First-principles data

Task: estimate the transition-state theory on ωB97M-V//r2SCAN+rVV10 result for the reaction O-H* + SiPh(OMe)3 → O-SiPh(OMe)2* + MeOH (SiPh(OMe)3 = trimethoxy(phenyl)silane) on non-crystalline Al2O3 with 7.2 surface OH groups per square nanometer (2.22 nm² periodic slab, gas held at 10 Pa) (remark: r2SCAN+rVV10 missed its lab check on sticking probabilities; a higher saddle may lie on the way; a lower path may exist; an unconfirmed saddle; one patch of a glass that a learned potential made; the saddle may be that of another motion; the slab has a lower form; with estimated vibrations).
Answer: log10 of the site-normalised net rate (s⁻¹) at 150 °C, parallel reactions not considered 4.3, log10 of the site-normalised net rate (s⁻¹) at 250 °C, parallel reactions not considered 4.2, log10 of the site-normalised net rate (s⁻¹) at 350 °C, parallel reactions not considered 4.2 and log10 of the site-normalised net rate (s⁻¹) at 450 °C, parallel reactions not considered 4.1